Task: estimate the r2SCAN result for V2Pb3SrO8 (Amm2).
Answer: D(E) averaged from about 0.4 eV below to about 0.4 eV above E_F 0.241 states/eV per atom, spin polarization near the Fermi level 97.52 % and highest spin magnetic moment among all atomic sites 1.088 Bohr magnetons

Q: What does HSEsol give for SrCuMnGe2 (I-4m2) (+3% uniaxial strain along [001], other dimensions held)?
A: The magnetization M is 0.84 μ_B/atom.

Task: estimate the optB86b-vdW result for Ni3Cr (Pmmm) (+0.5% biaxial strain in the (001) plane) (remark: doubtful: the cells may be in different spin or electronic states, so their differences needn't come from the stated change).
Answer: D(E) averaged from about 0.2 eV below to about 0.2 eV above E_F 1.334 states/eV per atom

Q: What does r2SCAN give for Au3CoKC6N6 (P312) (remark: doubtful: the run may have ended in a false, metastable or unconverged electronic or spin state)?
A: The magnetization M is 0.06 μ_B/atom.

Task: estimate the rev-vdW-DF2 result for Sc2Cu2YTe2O4 (I4/mmm) (on the lattice of YCu2Bi2Te2O4).
Answer: D(E) averaged from about 0.4 eV below to about 0.4 eV above E_F 0.149 states/eV per atom

Task: estimate the PBEsol result for SrGeBr6 (Fm-3m).
Answer: enthalpy of formation -1.05 eV/atom

Task: estimate the PET-MAD-S 1.6 (machine-learned potential) result for ZnLiRbS2 (I-4m2).
Answer: incompressibility 32 GPa

Q: What does SevenNet-l3i5 (machine-learned potential) give for Co8Ru (I4/mmm)?
A: The enthalpy of formation is 0.05 eV/atom.